DFT results

gas-phase ligand exchange between NbCl5 and Al(CH3)3 to form Nb(CH3)Cl4 and Al(CH3)2Cl | ωB97X-D3(BJ) | Nb-C distance (new bond in the first product) 2.14 Å | Nb-C Mayer bond order (new bond in the first product) 1.13 | Hirshfeld charge on the Nb in the first product 0.75 e | Al-Cl distance (new bond in the second product) 2.11 Å | Al-Cl Mayer bond order (new bond in the second product) 1.14 | Hirshfeld charge on the Al in the second product 0.58 e
gas-phase ligand exchange between Nb(CH3)3Cl2 and AlCl3 to form Nb(CH3)2Cl3 and Al(CH3)Cl2 | ωB97X-D3(BJ) | Nb-C distance (reacting bond in the first reactant) 2.13 Å | Nb-C Mayer bond order (reacting bond in the first reactant) 1.13 | Hirshfeld charge on the Nb in the first reactant 0.79 e | Al-Cl distance (reacting bond in the second reactant) 2.07 Å | Al-Cl Mayer bond order (reacting bond in the second reactant) 1.27 | Hirshfeld charge on the Al in the second reactant 0.54 e
gaseous NbMe4⁻, triplet, anion of: tetramethylniobium | ωB97X-D3(BJ) | Nb-C distance (center to ligand) 2.237 Å | smallest C-Nb-C angle 109 degrees | largest C-Nb-C angle 110 degrees
Nb(CH3)3Cl2 + SiH4 → Nb(SiH3)(CH3)2Cl2 + CH4 silylation transition state in the gas phase, on the singlet surface | ωB97X-D3(BJ) | Nb-C distance (breaking bond) 2.35 Å | Nb-C Mayer bond order (breaking bond) 0.78 | H-Si distance (breaking bond) 1.71 Å | H-Si Mayer bond order (breaking bond) 0.38 | Nb-Si distance (forming bond) 2.66 Å | Nb-Si Mayer bond order (forming bond) 0.62
gaseous NbEtCl4⁻, doublet, anion of: tetrachloro(ethyl)niobium | ωB97X-D3(BJ) | Nb-C distance (center to ligand) 2.135 Å | shortest Nb-Cl distance (center to ligand) 2.341 Å | longest Nb-Cl distance (center to ligand) 2.417 Å | smallest C-Nb-Cl angle 87 degrees | largest C-Nb-Cl angle 120 degrees | smallest Cl-Nb-Cl angle 91 degrees
gaseous Nb(nPr)F4 | PBE0-D3(BJ) | Nb-C distance (centre to ligand) 2.128 Å | shortest Nb-F distance (centre to ligand) 1.847 Å | longest Nb-F distance (centre to ligand) 1.872 Å | intrinsic atomic orbital charge on the central Nb 2.02 e | Bader charge on the central Nb 2.85 e
gas-phase ligand exchange between NbF5 and Al(C2H5)3 to form Nb(C2H5)F4 and Al(C2H5)2F | ωB97X-D3(BJ) | Nb-C distance (new bond in the first product) 2.12 Å | Nb-C Mayer bond order (new bond in the first product) 1.07 | Hirshfeld charge on the Nb in the first product 1.04 e | Al-F distance (new bond in the second product) 1.67 Å | Al-F Mayer bond order (new bond in the second product) 1.06 | Hirshfeld charge on the Al in the second product 0.63 e
gaseous NbMe4, name: tetramethylniobium | ωB97X-D3(BJ) | Nb-C distance (center to ligand) 2.142 Å | smallest C-Nb-C angle 106 degrees | largest C-Nb-C angle 111 degrees
prereaction complex for the ligand exchange Nb(CH3)3Cl2(g) + SiH2Cl2(g) → Nb(CH3)2Cl3(g) + SiH2ClCH3(g), singlet spin state | ωB97X-D3(BJ) | Nb-C distance (bond that the reaction breaks) 2.13 Å | Nb-C Mayer bond order (bond that the reaction breaks) 1.14 | Si-Cl distance (bond that the reaction breaks) 2.05 Å | Si-Cl Mayer bond order (bond that the reaction breaks) 1.12 | Nb-Cl distance (bond that the reaction forms) 3.82 Å | Nb-Cl Mayer bond order (bond that the reaction forms) 0.04
gaseous Nb(vinyl)F4 | PBE0-D3(BJ) | Nb-C distance (centre to ligand) 2.119 Å | shortest Nb-F distance (centre to ligand) 1.841 Å | longest Nb-F distance (centre to ligand) 1.868 Å | intrinsic atomic orbital charge on the central Nb 2.02 e | Bader charge on the central Nb 2.88 e